Relaxed structures from a DFT study of Al(CH3)2 adsorbed on Al-terminated RuAl(100) precovered with 3.1 (Cp) per nm²

They can include metastable forms and reference structures, such as a clean host or a free molecule. Learned potentials proposed many of the starting structures, and made any amorphous part.

A slab (Al73C27H31Ru54), relaxed in rev-vdW-DF2 with the first 72 atoms held:
185
Lattice="12.6974 0 0 0 12.6974 0 0 0 27.5" pbc="T T F"
Al 0 0 6
Al 4.233 0 6
Al 8.465 0 6
Al 2.116 2.116 6
Al 6.349 2.116 6
Al 10.581 2.116 6
Al 0 4.233 6
Al 4.233 4.233 6
Al 8.465 4.233 6
Al 2.116 6.349 6
Al 6.349 6.349 6
Al 10.581 6.349 6
Al 0 8.465 6
Al 4.233 8.465 6
Al 8.465 8.465 6
Al 2.116 10.581 6
Al 6.349 10.581 6
Al 10.581 10.581 6
Ru 2.116 0 7.496
Ru 6.349 0 7.496
Ru 10.581 0 7.496
Ru 0 2.116 7.496
Ru 4.233 2.116 7.496
Ru 8.465 2.116 7.496
Ru 2.116 4.233 7.496
Ru 6.349 4.233 7.496
Ru 10.581 4.233 7.496
Ru 0 6.349 7.496
Ru 4.233 6.349 7.496
Ru 8.465 6.349 7.496
Ru 2.116 8.465 7.496
Ru 6.349 8.465 7.496
Ru 10.581 8.465 7.496
Ru 0 10.581 7.496
Ru 4.233 10.581 7.496
Ru 8.465 10.581 7.496
Al 0 0 8.993
Al 4.233 0 8.993
Al 8.465 0 8.993
Al 2.116 2.116 8.993
Al 6.349 2.116 8.993
Al 10.581 2.116 8.993
Al 0 4.233 8.993
Al 4.233 4.233 8.993
Al 8.465 4.233 8.993
Al 2.116 6.349 8.993
Al 6.349 6.349 8.993
Al 10.581 6.349 8.993
Al 0 8.465 8.993
Al 4.233 8.465 8.993
Al 8.465 8.465 8.993
Al 2.116 10.581 8.993
Al 6.349 10.581 8.993
Al 10.581 10.581 8.993
Ru 2.116 0 10.489
Ru 6.349 0 10.489
Ru 10.581 0 10.489
Ru 0 2.116 10.489
Ru 4.233 2.116 10.489
Ru 8.465 2.116 10.489
Ru 2.116 4.233 10.489
Ru 6.349 4.233 10.489
Ru 10.581 4.233 10.489
Ru 0 6.349 10.489
Ru 4.233 6.349 10.489
Ru 8.465 6.349 10.489
Ru 2.116 8.465 10.489
Ru 6.349 8.465 10.489
Ru 10.581 8.465 10.489
Ru 0 10.581 10.489
Ru 4.233 10.581 10.489
Ru 8.465 10.581 10.489
Al 4.243 0.009 11.977
Al 12.689 0.01 11.964
Al 2.126 2.123 11.973
Al 6.328 2.115 11.97
Al 10.595 2.113 11.961
Al 0.006 4.236 11.979
Al 4.227 4.21 11.969
Al 8.471 4.245 11.958
Al 6.361 6.344 11.96
Al 10.58 6.34 11.957
Al 2.105 6.356 11.97
Al 0.016 8.455 11.972
Al 4.217 8.479 11.967
Al 8.454 8.466 11.957
Al 2.118 10.562 11.967
Al 6.347 10.584 11.966
Al 10.582 10.598 11.954
Al 8.461 12.685 11.963
Ru 6.323 0.014 13.536
Ru 8.449 2.105 13.45
Ru 2.112 4.224 13.548
Ru 6.351 4.229 13.518
Ru 10.602 4.235 13.534
Ru 8.428 6.341 13.55
Ru 4.252 6.35 13.456
Ru 6.352 8.448 13.514
Ru 10.58 8.481 13.46
Ru 0.009 10.578 13.513
Ru 4.216 10.575 13.529
Ru 8.474 10.608 13.537
Ru 2.138 12.679 13.475
Ru 4.269 2.115 13.596
Ru 12.692 2.138 13.564
Ru 0.006 6.339 13.559
Ru 2.091 8.492 13.599
Ru 10.576 12.686 13.552
Al 10.554 6.381 14.729
Al 6.345 10.577 14.738
Al 8.437 0.054 14.849
Al 2.131 2.077 14.779
Al 10.526 2.114 14.77
Al 8.472 4.189 14.773
Al 4.243 4.28 14.807
Al 2.16 6.352 14.77
Al 4.237 8.415 14.808
Al 8.491 8.478 14.773
Al 10.597 10.555 14.811
Al 0.034 12.696 14.756
Al 6.418 2.127 14.929
Al 6.3 6.334 14.928
Al 12.623 8.469 14.875
Al 2.103 10.629 14.905
Al 4.196 12.689 14.925
Al 0.035 4.24 14.96
H 11.416 4.455 16.802
H 10.983 6.512 17.015
C 6.869 1.938 17.175
C 6.014 6.381 17.152
C 12.016 8.522 17.237
H 4.14 10.356 17.233
C 3.831 12.573 17.235
C 7.578 0.68 17.258
C 12.364 4.296 17.338
C 5.083 5.294 17.337
C 5.252 7.592 17.343
C 3.454 11.198 17.259
H 7.112 12.393 17.293
H 5.813 2.048 17.435
C 7.845 2.961 17.424
H 5.351 4.241 17.405
H 7.079 6.307 17.387
C 10.968 7.529 17.439
H 0.388 8.328 17.364
H 5.685 8.59 17.405
C 2.05 11.115 17.353
H 4.838 0.226 17.462
C 2.628 0.638 17.455
C 8.939 0.954 17.47
C 3.807 5.824 17.526
C 3.909 7.249 17.539
C 11.424 9.786 17.49
C 1.552 12.455 17.514
H 9.727 0.212 17.601
H 2.578 1.72 17.588
C 9.102 2.367 17.563
H 7.625 4.02 17.561
C 9.747 8.241 17.644
H 1.492 10.201 17.552
H 11.964 10.725 17.596
H 0.51 0.034 17.685
H 12.147 2.122 17.745
H 2.902 5.241 17.675
H 0.746 6.25 17.654
H 3.092 7.947 17.728
C 10.038 9.613 17.707
H 10.026 2.892 17.795
H 8.769 7.783 17.796
H 9.327 10.406 17.935
C 12.605 3.076 18.007
C 0.348 5.339 18.118
H 9.383 5.132 18.871
C 0.777 3.292 19.092
C 1.075 4.657 19.146
Al 11.59 6.433 19.275
C 10.028 5.334 19.742
H 1.144 2.529 19.776
H 1.771 5.133 19.837
H 0.804 7.973 20.123
H 10.311 4.356 20.163
H 9.403 5.844 20.494
C 12.502 7.682 20.487
H 11.923 8.611 20.616
H 12.636 7.241 21.488

A slab (Al73C27H31Ru54), relaxed in rev-vdW-DF2 with the first 72 atoms held:
185
Lattice="12.6974 0 0 0 12.6974 0 0 0 27.5" pbc="T T F"
Al 0 0 6
Al 4.233 0 6
Al 8.465 0 6
Al 2.116 2.116 6
Al 6.349 2.116 6
Al 10.581 2.116 6
Al 0 4.233 6
Al 4.233 4.233 6
Al 8.465 4.233 6
Al 2.116 6.349 6
Al 6.349 6.349 6
Al 10.581 6.349 6
Al 0 8.465 6
Al 4.233 8.465 6
Al 8.465 8.465 6
Al 2.116 10.581 6
Al 6.349 10.581 6
Al 10.581 10.581 6
Ru 2.116 0 7.496
Ru 6.349 0 7.496
Ru 10.581 0 7.496
Ru 0 2.116 7.496
Ru 4.233 2.116 7.496
Ru 8.465 2.116 7.496
Ru 2.116 4.233 7.496
Ru 6.349 4.233 7.496
Ru 10.581 4.233 7.496
Ru 0 6.349 7.496
Ru 4.233 6.349 7.496
Ru 8.465 6.349 7.496
Ru 2.116 8.465 7.496
Ru 6.349 8.465 7.496
Ru 10.581 8.465 7.496
Ru 0 10.581 7.496
Ru 4.233 10.581 7.496
Ru 8.465 10.581 7.496
Al 0 0 8.993
Al 4.233 0 8.993
Al 8.465 0 8.993
Al 2.116 2.116 8.993
Al 6.349 2.116 8.993
Al 10.581 2.116 8.993
Al 0 4.233 8.993
Al 4.233 4.233 8.993
Al 8.465 4.233 8.993
Al 2.116 6.349 8.993
Al 6.349 6.349 8.993
Al 10.581 6.349 8.993
Al 0 8.465 8.993
Al 4.233 8.465 8.993
Al 8.465 8.465 8.993
Al 2.116 10.581 8.993
Al 6.349 10.581 8.993
Al 10.581 10.581 8.993
Ru 2.116 0 10.489
Ru 6.349 0 10.489
Ru 10.581 0 10.489
Ru 0 2.116 10.489
Ru 4.233 2.116 10.489
Ru 8.465 2.116 10.489
Ru 2.116 4.233 10.489
Ru 6.349 4.233 10.489
Ru 10.581 4.233 10.489
Ru 0 6.349 10.489
Ru 4.233 6.349 10.489
Ru 8.465 6.349 10.489
Ru 2.116 8.465 10.489
Ru 6.349 8.465 10.489
Ru 10.581 8.465 10.489
Ru 0 10.581 10.489
Ru 4.233 10.581 10.489
Ru 8.465 10.581 10.489
Al 4.233 0.011 11.966
Al 12.682 0.011 11.973
Al 2.122 2.123 11.978
Al 6.334 2.114 11.971
Al 10.597 2.107 11.972
Al 0.006 4.23 11.979
Al 4.218 4.218 11.969
Al 8.475 4.249 11.962
Al 10.578 6.337 11.957
Al 2.116 6.353 11.973
Al 6.353 6.351 11.97
Al 0.017 8.461 11.961
Al 4.233 8.466 11.967
Al 8.45 8.467 11.963
Al 2.109 10.566 11.966
Al 6.35 10.571 11.963
Al 10.59 10.605 11.962
Al 8.466 12.685 11.977
Ru 8.462 2.107 13.441
Ru 10.567 8.491 13.445
Ru 6.326 0.007 13.494
Ru 6.349 4.22 13.494
Ru 10.606 4.224 13.534
Ru 0.004 6.329 13.527
Ru 4.248 6.34 13.496
Ru 8.443 6.366 13.531
Ru 6.383 8.45 13.549
Ru 0.005 10.581 13.525
Ru 4.211 10.586 13.5
Ru 8.486 10.591 13.511
Ru 2.135 12.679 13.482
Ru 4.266 2.108 13.573
Ru 12.68 2.148 13.555
Ru 2.097 4.228 13.559
Ru 2.108 8.486 13.584
Ru 10.553 12.679 13.568
Al 10.566 6.387 14.733
Al 6.353 10.593 14.723
Al 0.015 0.016 14.752
Al 2.123 2.082 14.783
Al 10.517 2.099 14.849
Al 4.236 4.249 14.802
Al 8.471 4.215 14.76
Al 2.138 6.348 14.799
Al 4.256 8.445 14.763
Al 12.636 8.45 14.777
Al 6.327 6.323 14.919
Al 8.531 8.48 14.905
Al 10.6 10.549 14.89
Al 2.101 10.627 14.916
Al 4.216 12.689 14.921
Al 8.402 0.023 14.96
Al 6.419 2.1 14.971
Al 0.02 4.248 15.044
H 8.024 3.978 16.747
C 8.068 0.632 16.929
C 7.115 1.874 16.898
H 11.309 4.436 16.949
H 5.762 3.968 16.962
C 12.394 4.35 17.119
C 6.271 6.188 17.115
H 7.362 6.229 17.192
C 9.063 8.577 17.236
C 9.387 9.966 17.221
H 4.164 10.252 17.184
H 8.672 10.783 17.207
C 3.488 11.104 17.218
C 3.883 12.475 17.213
C 5.502 4.965 17.326
C 10.791 10.103 17.271
C 2.08 11.036 17.312
H 4.897 0.121 17.43
C 2.688 0.549 17.449
C 7.959 3.053 17.436
C 10.297 7.866 17.43
C 11.344 8.785 17.432
H 11.329 11.037 17.437
C 9.337 1.149 17.466
H 8.077 8.191 17.5
H 1.509 10.126 17.506
C 1.602 12.381 17.496
H 7.65 12.49 17.511
H 2.651 1.63 17.585
H 6.255 1.688 17.565
H 12.539 2.142 17.601
H 0.177 6.518 17.576
H 10.392 6.792 17.603
C 5.426 7.257 17.565
H 12.395 8.564 17.625
H 10.198 0.514 17.697
C 9.311 2.499 17.671
C 4.212 5.333 17.739
H 5.741 8.296 17.673
H 0.564 12.665 17.677
C 0.17 3.158 17.82
C 0.346 5.468 17.803
H 3.382 4.65 17.903
C 4.172 6.742 17.897
H 10.149 3.078 18.064
H 3.313 7.318 18.24
C 1.076 3.536 18.787
C 1.171 4.971 18.786
Al 7.009 3.978 18.999
H 4.92 2.438 19.329
H 8.796 5.867 19.284
H 1.627 2.87 19.451
H 1.801 5.558 19.454
C 7.976 5.444 19.887
C 5.7 2.873 19.975
H 7.3 6.276 20.148
H 6.193 2.033 20.493
H 5.187 3.473 20.744
H 8.424 5.091 20.832

A slab (Al73C27H31Ru54), relaxed in rev-vdW-DF2 with the first 72 atoms held:
185
Lattice="12.6974 0 0 0 12.6974 0 0 0 27.5" pbc="T T F"
Al 0 0 6
Al 4.233 0 6
Al 8.465 0 6
Al 2.116 2.116 6
Al 6.349 2.116 6
Al 10.581 2.116 6
Al 0 4.233 6
Al 4.233 4.233 6
Al 8.465 4.233 6
Al 2.116 6.349 6
Al 6.349 6.349 6
Al 10.581 6.349 6
Al 0 8.465 6
Al 4.233 8.465 6
Al 8.465 8.465 6
Al 2.116 10.581 6
Al 6.349 10.581 6
Al 10.581 10.581 6
Ru 2.116 0 7.496
Ru 6.349 0 7.496
Ru 10.581 0 7.496
Ru 0 2.116 7.496
Ru 4.233 2.116 7.496
Ru 8.465 2.116 7.496
Ru 2.116 4.233 7.496
Ru 6.349 4.233 7.496
Ru 10.581 4.233 7.496
Ru 0 6.349 7.496
Ru 4.233 6.349 7.496
Ru 8.465 6.349 7.496
Ru 2.116 8.465 7.496
Ru 6.349 8.465 7.496
Ru 10.581 8.465 7.496
Ru 0 10.581 7.496
Ru 4.233 10.581 7.496
Ru 8.465 10.581 7.496
Al 0 0 8.993
Al 4.233 0 8.993
Al 8.465 0 8.993
Al 2.116 2.116 8.993
Al 6.349 2.116 8.993
Al 10.581 2.116 8.993
Al 0 4.233 8.993
Al 4.233 4.233 8.993
Al 8.465 4.233 8.993
Al 2.116 6.349 8.993
Al 6.349 6.349 8.993
Al 10.581 6.349 8.993
Al 0 8.465 8.993
Al 4.233 8.465 8.993
Al 8.465 8.465 8.993
Al 2.116 10.581 8.993
Al 6.349 10.581 8.993
Al 10.581 10.581 8.993
Ru 2.116 0 10.489
Ru 6.349 0 10.489
Ru 10.581 0 10.489
Ru 0 2.116 10.489
Ru 4.233 2.116 10.489
Ru 8.465 2.116 10.489
Ru 2.116 4.233 10.489
Ru 6.349 4.233 10.489
Ru 10.581 4.233 10.489
Ru 0 6.349 10.489
Ru 4.233 6.349 10.489
Ru 8.465 6.349 10.489
Ru 2.116 8.465 10.489
Ru 6.349 8.465 10.489
Ru 10.581 8.465 10.489
Ru 0 10.581 10.489
Ru 4.233 10.581 10.489
Ru 8.465 10.581 10.489
Al 4.252 4.237 11.942
Al 10.58 10.59 11.936
Al 0.004 0.002 11.952
Al 2.107 2.097 11.954
Al 6.353 2.125 11.96
Al 10.587 2.135 11.976
Al 8.472 4.233 11.977
Al 12.671 4.225 11.954
Al 10.569 6.318 11.961
Al 2.132 6.377 11.956
Al 6.361 6.358 11.981
Al 0.023 8.464 11.953
Al 4.223 8.492 12.018
Al 8.438 8.463 11.964
Al 2.152 10.584 12.009
Al 6.319 10.566 11.991
Al 4.235 12.668 11.984
Al 8.454 12.695 11.953
Ru 2.122 4.212 13.421
Ru 10.597 8.448 13.435
Ru 2.121 0.033 13.525
Ru 6.361 0.001 13.519
Ru 10.551 0.005 13.492
Ru 4.221 2.141 13.496
Ru 8.496 2.096 13.498
Ru 12.681 2.123 13.517
Ru 6.331 4.266 13.548
Ru 4.27 6.331 13.526
Ru 8.471 6.344 13.528
Ru 12.685 6.348 13.47
Ru 8.487 10.604 13.519
Ru 12.69 10.563 13.493
Ru 10.601 4.237 13.604
Ru 6.333 8.433 13.575
Ru 2.084 8.479 13.564
Ru 4.206 10.573 13.877
Al 12.672 0.006 14.702
Al 6.374 2.139 14.732
Al 2.104 6.301 14.707
Al 10.6 10.534 14.741
Al 4.235 0.117 14.798
Al 0.072 4.242 14.796
Al 4.17 4.236 14.82
Al 8.461 4.209 14.782
Al 8.509 8.468 14.76
Al 6.446 10.568 14.782
Al 8.461 0.036 14.913
Al 10.572 2.104 14.94
Al 2.084 2.175 14.898
Al 10.589 6.403 14.86
Al 4.179 8.32 14.915
Al 12.647 8.431 14.901
Al 1.951 10.64 14.925
Al 6.44 6.344 15.041
Al 3.969 10.37 16.516
H 3.604 7.381 16.788
H 5.22 6.323 16.952
H 1.646 11.975 17.044
H 5.322 0.553 17.057
C 1.939 2.635 17.13
C 6.302 6.295 17.145
C 11.486 6.949 17.149
C 12.266 8.168 17.125
C 2.034 10.951 17.15
H 10.57 12.246 17.125
C 9.92 0.416 17.198
C 10.357 1.778 17.194
H 11.894 5.942 17.183
C 3.763 8.395 17.201
C 3.242 3.2 17.331
C 1.001 3.725 17.292
C 10.14 7.286 17.346
H 1.197 10.264 17.337
C 8.521 0.389 17.357
H 1.699 1.593 17.359
H 11.387 2.061 17.417
H 4.172 2.636 17.379
H 12.618 3.617 17.41
H 0.626 8.194 17.401
C 11.341 9.232 17.41
C 9.196 2.578 17.504
H 6.483 4.071 17.504
C 3.112 4.581 17.536
C 1.727 4.902 17.524
H 9.316 6.584 17.452
C 10.051 8.703 17.499
C 8.091 1.743 17.582
H 9.191 3.658 17.648
H 11.622 10.272 17.577
H 6.269 10.781 17.566
H 7.927 12.195 17.557
H 1.307 5.884 17.734
H 2.802 8.598 17.704
H 9.14 9.261 17.711
H 7.069 2.041 17.81
C 6.749 5.078 17.821
H 3.923 5.256 17.797
H 6.664 8.447 17.773
C 4.948 12.576 17.83
C 5.301 11.157 17.933
C 6.811 7.387 17.977
H 4.535 8.269 17.969
H 2.568 10.971 18.128
C 4.199 0.222 18.943
C 7.497 5.422 18.926
C 7.525 6.858 19.026
H 3.741 1.19 19.139
C 4.806 10.73 19.23
H 7.982 4.732 19.616
H 4.939 9.737 19.654
H 8.069 7.423 19.783
C 4.116 11.782 19.805
H 3.583 11.751 20.754

A slab (Al73C27H31Ru54), relaxed in rev-vdW-DF2 with the first 72 atoms held:
185
Lattice="12.6974 0 0 0 12.6974 0 0 0 27.5" pbc="T T F"
Al 0 0 6
Al 4.233 0 6
Al 8.465 0 6
Al 2.116 2.116 6
Al 6.349 2.116 6
Al 10.581 2.116 6
Al 0 4.233 6
Al 4.233 4.233 6
Al 8.465 4.233 6
Al 2.116 6.349 6
Al 6.349 6.349 6
Al 10.581 6.349 6
Al 0 8.465 6
Al 4.233 8.465 6
Al 8.465 8.465 6
Al 2.116 10.581 6
Al 6.349 10.581 6
Al 10.581 10.581 6
Ru 2.116 0 7.496
Ru 6.349 0 7.496
Ru 10.581 0 7.496
Ru 0 2.116 7.496
Ru 4.233 2.116 7.496
Ru 8.465 2.116 7.496
Ru 2.116 4.233 7.496
Ru 6.349 4.233 7.496
Ru 10.581 4.233 7.496
Ru 0 6.349 7.496
Ru 4.233 6.349 7.496
Ru 8.465 6.349 7.496
Ru 2.116 8.465 7.496
Ru 6.349 8.465 7.496
Ru 10.581 8.465 7.496
Ru 0 10.581 7.496
Ru 4.233 10.581 7.496
Ru 8.465 10.581 7.496
Al 0 0 8.993
Al 4.233 0 8.993
Al 8.465 0 8.993
Al 2.116 2.116 8.993
Al 6.349 2.116 8.993
Al 10.581 2.116 8.993
Al 0 4.233 8.993
Al 4.233 4.233 8.993
Al 8.465 4.233 8.993
Al 2.116 6.349 8.993
Al 6.349 6.349 8.993
Al 10.581 6.349 8.993
Al 0 8.465 8.993
Al 4.233 8.465 8.993
Al 8.465 8.465 8.993
Al 2.116 10.581 8.993
Al 6.349 10.581 8.993
Al 10.581 10.581 8.993
Ru 2.116 0 10.489
Ru 6.349 0 10.489
Ru 10.581 0 10.489
Ru 0 2.116 10.489
Ru 4.233 2.116 10.489
Ru 8.465 2.116 10.489
Ru 2.116 4.233 10.489
Ru 6.349 4.233 10.489
Ru 10.581 4.233 10.489
Ru 0 6.349 10.489
Ru 4.233 6.349 10.489
Ru 8.465 6.349 10.489
Ru 2.116 8.465 10.489
Ru 6.349 8.465 10.489
Ru 10.581 8.465 10.489
Ru 0 10.581 10.489
Ru 4.233 10.581 10.489
Ru 8.465 10.581 10.489
Al 4.242 0.021 11.983
Al 12.692 0.008 11.97
Al 2.13 2.122 11.984
Al 6.32 2.115 11.971
Al 10.591 2.109 11.959
Al 0.009 4.234 11.977
Al 4.222 4.204 11.978
Al 8.471 4.253 11.961
Al 2.107 6.347 11.963
Al 6.367 6.346 11.966
Al 10.573 6.345 11.963
Al 0.007 8.461 11.961
Al 4.237 8.479 11.961
Al 8.453 8.462 11.972
Al 2.105 10.57 11.969
Al 6.35 10.577 11.969
Al 10.584 10.598 11.966
Al 8.464 12.677 11.965
Ru 8.447 2.105 13.439
Ru 4.251 6.342 13.445
Ru 6.325 0.009 13.516
Ru 12.684 2.149 13.538
Ru 6.345 4.225 13.509
Ru 10.606 4.237 13.524
Ru 0.004 6.325 13.538
Ru 6.377 8.444 13.534
Ru 2.117 8.483 13.535
Ru 10.56 8.49 13.464
Ru 0.005 10.586 13.529
Ru 4.196 10.596 13.507
Ru 8.482 10.589 13.537
Ru 2.147 12.673 13.48
Ru 4.262 2.118 13.616
Ru 2.105 4.231 13.555
Ru 8.435 6.354 13.57
Ru 10.572 12.671 13.555
Al 6.33 10.575 14.723
Al 0.034 0.02 14.759
Al 8.436 0.047 14.839
Al 2.114 2.087 14.79
Al 10.524 2.106 14.764
Al 8.474 4.193 14.759
Al 2.161 6.363 14.775
Al 10.57 6.39 14.752
Al 4.25 8.433 14.77
Al 12.664 8.454 14.755
Al 6.419 2.118 14.927
Al 4.237 4.29 14.856
Al 6.294 6.327 14.927
Al 8.509 8.473 14.921
Al 10.607 10.539 14.908
Al 0.03 4.246 15.046
Al 2.095 10.584 14.999
Al 4.221 12.687 15.021
H 11.268 4.249 16.902
H 4.43 10.263 16.952
C 12.348 4.235 17.121
C 5.926 6.216 17.138
C 2.251 10.773 17.084
C 3.964 12.444 17.114
C 7.57 0.645 17.235
C 6.917 1.931 17.169
C 5.085 5.043 17.224
C 8.934 8.548 17.247
C 9.249 9.936 17.246
H 8.521 10.742 17.225
H 5.446 4.021 17.298
C 10.654 10.084 17.3
H 7.045 12.389 17.275
C 8.943 0.856 17.444
H 5.867 2.058 17.448
C 7.938 2.91 17.424
C 3.76 5.455 17.411
H 6.984 6.207 17.416
C 5.059 7.341 17.375
C 2.662 0.347 17.472
H 12.663 2.018 17.5
C 9.17 2.26 17.549
H 2.9 4.802 17.54
C 3.744 6.88 17.5
C 10.174 7.842 17.452
H 7.943 8.153 17.479
H 5.392 8.373 17.494
C 11.211 8.768 17.472
H 1.742 9.895 17.518
C 3.737 10.958 17.462
H 11.188 11.016 17.49
C 1.681 12.086 17.463
H 9.697 0.085 17.59
H 4.833 0.22 17.594
H 7.766 3.977 17.573
H 10.269 6.767 17.615
H 12.268 8.557 17.646
H 0.618 12.275 17.647
H 2.497 1.413 17.653
H 12.624 6.407 17.713
H 2.863 7.495 17.688
H 10.123 2.727 17.791
C 0.183 3.046 17.792
C 0.158 5.362 17.906
C 0.991 3.446 18.834
C 0.962 4.883 18.913
H 1.559 2.791 19.495
Al 3.662 10.979 19.47
H 1.514 5.483 19.636
H 5.808 12.38 19.945
H 2.388 8.776 19.954
H 1.351 10.17 20.285
C 2.383 9.792 20.384
C 4.851 12.196 20.461
H 4.369 0.484 20.587
H 2.59 9.698 21.461
H 5.078 11.823 21.472
